Simulation summary

1. Al1 Mo1 Nb1 [Imma]: DFT (LDA) (remark: doubtful: it includes the strain energy of another functional's geometry) formation energy from the elements -0.13 eV atom⁻¹
2. S1 Sb1 Sc2 [R-3m]: PET-OMat-S (machine-learned potential) arithmetic mean of the Voigt and Reuss shear moduli 42.99 GPa, Young's modulus E in the Hill approximation 108.3 GPa, elastic stiffness coefficient c11 121.1 GPa, elastic stiffness coefficient c12 39.32 GPa, elastic stiffness coefficient c13 57.76 GPa, elastic stiffness coefficient c33 127.2 GPa
3. Ag1 Au1 K2 S2 [C2/m]: SevenNet-l3i5 (machine-learned potential) (remark: without LO-TO splitting) maximum zone-center phonon frequency (no LO-TO splitting) 357 cm-1
4. Co1 Ge2 Mn1 Sc1 [F222]: DFT-HSE06 magnetic moment 1.10 μB/atom
5. Al2 Cr1 Ga2 [Fmmm]: HISS (remark: doubtful: the cell and its end members may not have kept one structure) formation energy referenced to the Im-3m phases of CrGa4 and CrAl4 -12.67 meV atom⁻¹
6. nickel monoboride [Cmcm]: DFT (LDA) density of states within about 0.2 eV of the Fermi energy 0.277 states/eV per atom, average electron speed at the Fermi level 4.650 10⁵ m/s
7. As1 Cd1 Se1 Tl1 [R3m]: PET-OMat-S (machine-learned potential) (remark: without LO-TO splitting) maximum zone-center phonon frequency (no LO-TO splitting) 177 cm-1
8. Ca3N2 [P-3m1]: DFT-r2SCAN volume 17.1 Å³/atom
9. Co3 Nb1 Si4 [R3]: DFT-r2SCAN density of states within about 0.2 eV of the Fermi energy 0.804 states/eV per atom
10. Hf2CoCu [Fm-3m]: DFT-HSE06 volume 16.1 Å³/atom
11. Ag4 K1 Rb3 Se4 [I4mm], +3.6% [001]/[110] shear strain: r²SCANh calculated min. direct gap 1.498 eV, ΔE vs. the undeformed cell 1.119 meV atom⁻¹, shear stress σs 0.360 GPa
12. In1 K2 Li1 Se1 Te1 [I212121], lattice fixed to that of K2NaLiTeSe: DFT-r2SCAN (remark: without LO-TO splitting) maximum zone-center phonon frequency (no LO-TO splitting) 295 cm-1